amorphous indium gallium zinc oxide with an atomic ratio of In:Ga:Zn = 2:3:1, O atom (bonded to 1 In, 2 Ga and 1 Zn; 2.79 Å from the defect) at an O vacancy (charge +2; the missing O was bonded to 1 In and 2 Ga; nearest metals Ga at 2.3 Å, Ga at 2.4 Å, In at 2.6 Å, Zn at 2.8 Å and Ga at 3.1 Å)
functional: r2SCAN
remark: not checked against measurements; a learned potential made the glass; includes a lasting rearrangement of the glass; without the cell's charged background, about 0.2 eV higher per unit of positive charge; with the core hole its sign may differ
initial-state ΔBE(O 1s) vs. the O mean in the defect-free film: 0.21 eV
initial-state ΔBE(O 1s) vs. the same atom without the defect: -0.21 eV

amorphous Ga-Zn-O with Ga:Zn = 1:2, O atom (bonded to 3 Ga; 2.83 Å from the defect) at interstitial H (charge -1; as H on metal; nearest metals Zn at 1.7 Å, Ga at 1.7 Å, Zn at 2.7 Å, Zn at 3.0 Å and Zn at 3.1 Å)
functional: r2SCAN
remark: not checked against measurements; a learned potential made the glass; usually not the lowest form at this charge; without the cell's charged background, about 0.2 eV higher per unit of positive charge; with the core hole its sign may differ
initial-state ΔBE(O 1s) vs. the O mean in the defect-free film: 0.26 eV
initial-state ΔBE(O 1s) vs. the same atom without the defect: -0.09 eV

amorphous In-Ga-O with In:Ga = 1:2, O atom (bonded to 1 In and 2 Ga; 2.23 Å from the defect) at an O vacancy with one H 2.7 Å away (charge -1; as H on metal; the missing O was bonded to 1 In and 2 Ga; the metals nearest to the vacant site are Ga at 0.8 Å, In at 2.3 Å, Ga at 2.8 Å, Ga at 3.2 Å and Ga at 3.5 Å)
functional: r2SCAN
remark: not checked against measurements; a learned potential made the glass; metals trap two of the electrons, and in HSE06 such forms are almost never as stable as charge +1; without the cell's charged background, about 0.2 eV higher per unit of positive charge; with the core hole its sign may differ
initial-state ΔBE(O 1s) vs. the O mean in the defect-free film: -0.24 eV
initial-state ΔBE(O 1s) vs. the same atom without the defect: 0.31 eV